Simulation summary

[PBE] ordered Sn0.75Si0.25C (P-43m, #215), biaxially strained by +1% in the (001) plane, cell otherwise fixed (remark: doubtful: the k-points may have missed a band edge, or a crossing of bands): electron effective mass = 0.44 m0
[HSE06] Pb2SbVO6 (Amm2): highest spin magnetic moment among all atomic sites = 1.740 μ_B
[GW (G0W0@PBE)] AlAs2Ga2Sb (Cm, #8): computed minimum direct band gap = 1.334 eV
[LDA] InGa2AsSb2 (Cm), +2.4% uniaxial strain along [100]: volume per atom = 28.1 Å3/atom
[PET-OMat-S (machine-learned potential)] ordered W0.5Mo0.5Si2 (P2, #3): volume per atom = 13.6 Å3/atom
[LDA] ZrMoSi2 (Pmm2): volume per atom = 15.8 Å3/atom
[r2SCAN] Na2S3 (Cmc21): formation energy from the elements = -0.82 eV/atom [lab value: Na2S3 (phase not stated): formation enthalpy -0.8968 eV/atom (298 K)]
[PBEsol] ordered Cd0.5Zn0.5Se0.5Te0.5 (P3m1, #156), uniaxial strain ∥ [11-20]: +0.8% (remark: without LO-TO splitting): top zone-centre optical mode = 184 1/cm
[PBE] Hf4C3N (R-3m): volume per atom = 12.4 Å3/atom
[PBE] GdHgMgPt (F-43m, #216): electronic density of states near the Fermi level (within about 0.2 eV) = 0.622 states/eV per atom, spin polarisation in the vicinity of the Fermi level = -5.69 %, highest spin magnetic moment among all atomic sites = 6.968 μ_B
[r2SCAN] Mg5PbS3Se3 (Cm, #8): shortest Se–X distance (X in the first shell) = 2.535 Å, d_max from Se to its first coordination shell = 2.878 Å
[PBE+D3(BJ)] MoSTe (R3m, #160), biaxially strained by +3.6% in the (0001) plane: strain energy per atom = 31.29 meV per atom, average in-plane stress (σxx + σyy)/2 (tensile > 0) = 6.687 GPa